{"compound": "Ir2ErSi2", "space_group": "I4/mmm, tetragonal", "method": "HSE12s", "remark": "doubtful", "average DOS within approximately ±0.4 eV of the Fermi level [states/eV per atom]": 0.232}
{"compound": "Sn3In", "space_group": "I4/mmm, tetragonal", "system": "Pb-on-In substitution (Pb_{In}), 1 in 8", "method": "PBEsol", "remark": "doubtful", "ΔE_sub [eV]": 0.0}
{"compound": "InCuNi4", "space_group": "F-43m, cubic", "method": "LDA", "remark": "not the ground state; doubtful", "average DOS within approximately ±0.4 eV of the Fermi level [states/eV per atom]": 0.993}
{"compound": "BeCsCl3", "space_group": "C2/m, monoclinic", "method": "PET-OMat-S (machine-learned potential)", "lowest optical phonon frequency at Γ (imaginary shown as negative) [cm^-1]": 33.27}
{"compound": "Cu2Au2Pt3", "space_group": "P-1, triclinic", "method": "r2SCAN", "average DOS within approximately ±0.4 eV of the Fermi level [states/eV per atom]": 0.610}
{"compound": "α-NiMoO4", "space_group": "C2/m", "system": "Fe substituting for Ni (site 2 of 2), 1 in 4", "method": "PBEsol+SOC", "total spin magnetic moment of the cell [Bohr magnetons]": 9.989, "maximum spin magnetic moment on a single atom [Bohr magnetons]": 3.635, "highest atom-resolved orbital moment m_L in absolute value [Bohr magnetons]": 0.149}
{"compound": "Ga3Pt4ScLa2", "space_group": "P-4m2, tetragonal", "system": "neutral C interstitial (C_{i}), 30-atom cell, from the pure elements", "method": "r2SCAN+SOC", "remark": "doubtful: it includes the strain energy of another functional's geometry", "ΔE_f [eV]": 1.2}
{"compound": "Ir2Si", "space_group": "Pnma, orthorhombic", "system": "Ga-on-Si substitution (Ga_{Si}), 1 in 8", "method": "r2SCAN+SOC", "remark": "doubtful: it includes the strain energy of another functional's geometry", "ΔE_sub [eV]": 0.8}
{"compound": "hexagonal BiK3(0001) slab", "space_group": "P63/mmc, hexagonal", "system": "10.9 Å film", "method": "HISS+SOC", "CBM depth below vacuum [eV]": 1.9}
{"compound": "PdIr2Y3", "space_group": "Cmmm, orthorhombic", "system": "Co-on-Ir substitution (Co_{Ir}), 25% Co", "method": "LDA", "average DOS within approximately ±0.4 eV of the Fermi level [states/eV per atom]": 0.569, "spin polarization ratio near the Fermi energy [%]": -5.74, "total spin magnetic moment of the cell [Bohr magnetons]": 0.305, "maximum spin magnetic moment on a single atom [Bohr magnetons]": 0.423}
{"compound": "SnRb2Br5Cl", "space_group": "I4mm, tetragonal", "method": "PBEsol", "enthalpy of formation [eV atom⁻¹]": -1.4}
{"compound": "NiPdAl2Pb2", "space_group": "P-4m2", "method": "r2SCAN", "crystal density [g cm⁻³]": 8.848, "nearest-neighbor distance averaged over all atoms [angstrom]": 2.646, "mean nearest-neighbour (NN) distance of nickel for a coordination number of 8 [angstrom]": 2.646, "mean nearest-neighbour (NN) distance of palladium for a coordination number of 8 [angstrom]": 2.721}
{"compound": "Pt3CaP", "space_group": "I4mm, tetragonal", "system": "neutral vacant P site (Vac_{P}), 25-atom cell, from the pure elements", "method": "PET-OMat-S (machine-learned potential)", "ΔE_f [eV]": 2.6}
{"compound": "rock-salt GaTe", "space_group": "Fm-3m", "system": "B substituting for Te, 3.7% B", "method": "r2SCAN", "average DOS within approximately ±0.4 eV of the Fermi level [states/eV per atom]": 0.372}
{"compound": "V2Ir3Al", "space_group": "P4/mmm", "method": "PBEsol", "average DOS within approximately ±0.4 eV of the Fermi level [states/eV per atom]": 0.772}
{"compound": "K3NiO2", "space_group": "P42/mnm", "system": "(100) surface, 12.0 Å film", "method": "PBEsol", "net spin moment [μB per atom]": 0.2}
{"compound": "epsilon-InSe", "space_group": "P-6m2", "system": "P substituting for Se (site 1 of 2), 1 in 16", "method": "r2SCAN+D3(BJ)", "remark": "doubtful", "ΔE_sub [eV]": 1.8}
{"compound": "Ag2InGaTe4", "space_group": "I-42m", "system": "(100) surface, 15.7 Å film", "method": "r2SCAN+D3(BJ)-ATM", "ionization potential (IP) [eV]": 4.7}
{"compound": "NiPt6Co2", "space_group": "Fmmm, orthorhombic", "system": "neutral Ni-on-Co antisite defect (Ni_{Co}), 27-atom cell", "method": "PBEsol", "average DOS within approximately ±0.4 eV of the Fermi level [states/eV per atom]": 1.172, "spin polarization ratio near the Fermi energy [%]": -40.29, "total spin magnetic moment of the cell [Bohr magnetons]": 19.95, "maximum spin magnetic moment on a single atom [Bohr magnetons]": 2.073}
{"compound": "Hg2GePbP4", "space_group": "I-4, tetragonal", "method": "MACE-MPA-0 (machine-learned potential)", "Voigt–Reuss–Hill shear modulus [GPa]": 15.47, "E_VRH [GPa]": 42.32, "single-crystal elastic constant C11 [GPa]": 68.20, "single-crystal elastic constant C12 [GPa]": 46.86, "single-crystal elastic constant C13 [GPa]": 45.17, "single-crystal elastic constant C33 [GPa]": 70.96}
{"compound": "CuNi5Ge2", "space_group": "Pbam, orthorhombic", "system": "Bi-on-Ge substitution (Bi_{Ge}), 1 in 8", "method": "SOGGA11", "average DOS within approximately ±0.4 eV of the Fermi level [states/eV per atom]": 0.572}
{"compound": "SnMg3SSe3", "space_group": "Cm, monoclinic", "method": "optB86b-vdW", "E_onset (α = 10 μm⁻¹) [eV]": 2.134, "optical reflectance for 589 nm light [%]": 38.65, "refractive index at a wavelength of 589 nm": 4.251, "imaginary refractive index (589 nm)": 0.382, "refractive index at a wavelength of 193 nm": 2.013, "imaginary refractive index (193 nm)": 1.983}
{"compound": "AgSr4(001) slab", "space_group": "I4/m, tetragonal", "system": "8.1 Å film", "method": "HSE12s", "remark": "doubtful", "average DOS within approximately ±0.2 eV of the Fermi level [states/eV per atom]": 0.873}
{"compound": "Ga2Cu3Pd4(10-10) slab", "space_group": "P-3m1, trigonal", "system": "14.5 Å film", "method": "HISS", "vacuum work function [eV]": 4.5}